DFT results

| Formula | Space group | Functional | Result |
|---|---|---|---|
| TlCd2InF8 | No. 10 | r2SCAN+SOC | valence-band spin splitting Δv 0.00 meV; spin-splitting coefficient αVB 0.00 eV Å; conduction band spin-splitting energy 0.00 meV; k-linear conduction-band spin-splitting coefficient 0.00 eV Å |
| GeIrSe | No. 14 | r2SCAN+SOC | valence-band spin splitting Δv 0.00 meV; spin-splitting coefficient αVB 0.00 eV Å; conduction band spin-splitting energy 0.00 meV; k-linear conduction-band spin-splitting coefficient 0.00 eV Å |
| Cs2Rb4Be2O5 | No. 12 | r2SCAN+SOC | valence-band spin splitting Δv 0.00 meV; spin-splitting coefficient αVB 0.00 eV Å; conduction band spin-splitting energy 0.00 meV; k-linear conduction-band spin-splitting coefficient 0.00 eV Å |
| Bi2Se2Cl7 | No. 85 | r2SCAN+SOC | valence-band spin splitting Δv 0.00 meV; spin-splitting coefficient αVB 0.00 eV Å; conduction band spin-splitting energy 0.00 meV; k-linear conduction-band spin-splitting coefficient 0.00 eV Å |
| ZnSi23 | No. 223 | r2SCAN+SOC | valence-band spin splitting Δv 0.00 meV; spin-splitting coefficient αVB 0.00 eV Å; conduction band spin-splitting energy 0.00 meV; k-linear conduction-band spin-splitting coefficient 0.00 eV Å |
| Cs3In5Ga4 | No. 119 | r2SCAN+SOC | valence-band spin splitting Δv 22 meV; conduction band spin-splitting energy 11 meV |
| Na2BaNiH8 | P-3m1 | r2SCAN+SOC | valence-band spin splitting Δv 0.00 meV; spin-splitting coefficient αVB 0.00 eV Å; conduction band spin-splitting energy 0.00 meV; k-linear conduction-band spin-splitting coefficient 0.00 eV Å |
| C28H24N8O10Zn | No. 2 | r2SCAN+SOC | valence-band spin splitting Δv 0.00 meV; spin-splitting coefficient αVB 0.00 eV Å; conduction band spin-splitting energy 0.00 meV; k-linear conduction-band spin-splitting coefficient 0.00 eV Å |
| TlBiF6 | No. 163 | r2SCAN+SOC | valence-band spin splitting Δv 0.00 meV; spin-splitting coefficient αVB 0.00 eV Å; conduction band spin-splitting energy 0.00 meV; k-linear conduction-band spin-splitting coefficient 0.00 eV Å |
| xilingolite (Pb3Bi2S6) | - | r2SCAN+SOC | valence-band spin splitting Δv 0.00 meV; spin-splitting coefficient αVB 0.00 eV Å; conduction band spin-splitting energy 0.00 meV; k-linear conduction-band spin-splitting coefficient 0.00 eV Å |
| C10H5F4MnO2 | No. 2 | r2SCAN+SOC | valence-band spin splitting Δv 0.00 meV; spin-splitting coefficient αVB 0.00 eV Å; conduction band spin-splitting energy 0.00 meV; k-linear conduction-band spin-splitting coefficient 0.00 eV Å |
| double perovskite Ca2ScSbO6 | - | r2SCAN+SOC | valence-band spin splitting Δv 0.00 meV; spin-splitting coefficient αVB 0.00 eV Å; conduction band spin-splitting energy 0.00 meV; k-linear conduction-band spin-splitting coefficient 0.00 eV Å |
| CaCdBr4 | No. 12 | r2SCAN+SOC | valence-band spin splitting Δv 0.00 meV; spin-splitting coefficient αVB 0.00 eV Å; conduction band spin-splitting energy 0.00 meV; k-linear conduction-band spin-splitting coefficient 0.00 eV Å |
| tetragonal CsPb2Cl5 | I4/mcm | r2SCAN+SOC | valence-band spin splitting Δv 0.00 meV; spin-splitting coefficient αVB 0.00 eV Å; conduction band spin-splitting energy 0.00 meV; k-linear conduction-band spin-splitting coefficient 0.00 eV Å |
| CsRb2I3 | No. 164 | r2SCAN+SOC | valence-band spin splitting Δv 0.00 meV; spin-splitting coefficient αVB 0.00 eV Å; conduction band spin-splitting energy 0.00 meV; k-linear conduction-band spin-splitting coefficient 0.00 eV Å |
| RbBa2Mg2F9 | No. 160 | r2SCAN+SOC | valence-band spin splitting Δv 2 meV; conduction band spin-splitting energy 0.00 meV |
| (HBr)2(HI) | No. 36 | r2SCAN+SOC | valence-band spin splitting Δv 12 meV; spin-splitting coefficient αVB 0.25 eV Å; conduction band spin-splitting energy 13 meV; k-linear conduction-band spin-splitting coefficient 0.41 eV Å |
| ordered TiPtSn0.5Si0.5 | No. 6 | r2SCAN+SOC | valence-band spin splitting Δv 0.00 meV; conduction band spin-splitting energy 0.00 meV; k-linear conduction-band spin-splitting coefficient 0.05 eV Å |
| BiSiTe3 | No. 162 | r2SCAN+SOC | valence-band spin splitting Δv 0.00 meV; spin-splitting coefficient αVB 0.00 eV Å; conduction band spin-splitting energy 0.00 meV; k-linear conduction-band spin-splitting coefficient 0.00 eV Å |
| C5H3BrN2S | No. 14 | r2SCAN+SOC | valence-band spin splitting Δv 0.00 meV; spin-splitting coefficient αVB 0.00 eV Å; conduction band spin-splitting energy 0.00 meV; k-linear conduction-band spin-splitting coefficient 0.00 eV Å |
| C7H6S5 | No. 2 | r2SCAN+SOC | valence-band spin splitting Δv 0.00 meV; spin-splitting coefficient αVB 0.00 eV Å; conduction band spin-splitting energy 0.00 meV; k-linear conduction-band spin-splitting coefficient 0.00 eV Å |
| K4CdV5O15Cl | P4 | r2SCAN+SOC | valence-band spin splitting Δv 0.00 meV; conduction band spin-splitting energy 0.00 meV |
| Fr2Ga2Sb2O7 | P-3m1 | r2SCAN+SOC | valence-band spin splitting Δv 0.00 meV; spin-splitting coefficient αVB 0.00 eV Å; conduction band spin-splitting energy 0.00 meV; k-linear conduction-band spin-splitting coefficient 0.00 eV Å |
| C13H10BrN3O3 | P-1 | r2SCAN+SOC | valence-band spin splitting Δv 0.00 meV; spin-splitting coefficient αVB 0.00 eV Å; conduction band spin-splitting energy 0.00 meV; k-linear conduction-band spin-splitting coefficient 0.00 eV Å |